crystal, symmetry, theory, remark, formation energy [eV/atom]
orthorhombic BaSrHfZrO6, No. 47, DFT-r2SCAN, doubtful: it includes the strain energy of another functional's geometry, -3.7